Simulation summary

At the transition-state theory on r2SCAN+rVV10 (no better than guessing on published processes) level, the initial uptake of tricarbonyl(trimethylenemethane)ruthenium with no inhibitor on non-crystalline MoO3 bearing 4.1 surface OH per nm² as a stand-in for the native oxide of Mo metal in comparison with non-crystalline SiO2 bearing 4.1 surface OH per nm² (precursor at 10 Pa) (remark: this method missed its lab check on sticking probabilities; first steps on ideal surfaces, not a film's selectivity; one patch of a glass that a learned potential made; the limits are for a further step that takes 1 s or no time; the reference surface relaxed to a lower form; the slab has a lower form; this approach missed its lab check on selectivity; uptake on oxidised Mo may be too low) shows a lower limit of log10 of the uptake rate on oxidised Mo over that on SiO2 (250 °C) of 1.4, a lower limit of log10 of the uptake rate on oxidised Mo over that on SiO2 (350 °C) of -0.6, a upper limit of log10 of the uptake rate on oxidised Mo over that on SiO2 (250 °C) of 2.9 and a upper limit of log10 of the uptake rate on oxidised Mo over that on SiO2 (350 °C) of 5.3.